Calculated properties

Task: estimate the r2SCAN result for an O vacancy near the interface of SiO₂ on the polar faces of GaN (amorphous SiO₂ on GaN(0001̄) (N face), interface no. 2, 1.4 Å from the interface into the SiO₂) (remark: one site in one model; includes a wider rearrangement of the stack; the same calculation in HSE06 missed its lab check).
Answer: defect transition level (+2/0) above EV of GaN 1.90 eV

Task: estimate the TASK result for an N dangling bond (backed by two Si) near the interface of Si3N4 on GaN(1-100) (1.5 Å from interface 1 on the amorphous Si₃N₄ side) (remark: one site in one model; the same calculation in HSE06 missed its lab check).
Answer: defect transition level (+1/0) above EV of GaN 1.02 eV and defect transition level (0/-1) above EV of GaN 1.96 eV